{"formula": "Ag2SiO3", "sg": "P2_1/c", "measured": "Ag2SiO3 (orthorhombic, P212121): density = 6070 kg/m³", "xc": "DFT (PBEsol)", "density [g/cm³]": 5.959, "mean distance to the nearest neighbour [Å]": 1.837, "lattice constant a [Å]": 6.533, "lattice constant b [Å]": 5.436, "lattice constant c [Å]": 11.17, "β of the conventional cell [°]": 125.0}
{"formula": "RhPt", "sg": "P4/mmm", "xc": "DFT-LDA", "remark": "doubtful", "mean Fermi velocity [10⁵ m/s]": 4.050}